ScGeH [Cmcm, no. 63] (element: H) was studied in a learned potential, harmonic, on a structure that the potential relaxed and DFT didn't, where its frequency of the softest zone-centre optic mode with a machine-learning interatomic potential (negative when imaginary) equals 95 1/cm, its maximum phonon frequency at Γ from a machine-learned interatomic potential (no NAC) equals 927 1/cm, its minimum phonon frequency over cell-doubling q-points with a machine-learned interatomic potential (negative values denote imaginary frequencies) equals 67 1/cm, its wavenumber of the largest imaginary mode from a machine-learned force field (written as negative, 0 if absent) equals 0 1/cm, its maximum phonon frequency (machine-learning potential) equals 988 1/cm and its ⟨ω$_{ph}$⟩ (ML potential) equals 420 1/cm. Ta$_{2}$ZrH$_{3}$ [R$\bar{3}$m, no. 166] (element: H) was studied in a learned potential, harmonic, on a structure that the potential relaxed and DFT didn't, where its frequency of the softest zone-centre optic mode with a machine-learning interatomic potential (negative when imaginary) equals 108 1/cm, its maximum phonon frequency at Γ from a machine-learned interatomic potential (no NAC) equals 1558 1/cm, its minimum phonon frequency over cell-doubling q-points with a machine-learned interatomic potential (negative values denote imaginary frequencies) equals 70 1/cm, its wavenumber of the largest imaginary mode from a machine-learned force field (written as negative, 0 if absent) equals 0 1/cm, its maximum phonon frequency (machine-learning potential) equals 1558 1/cm and its ⟨ω$_{ph}$⟩ (ML potential) equals 737 1/cm.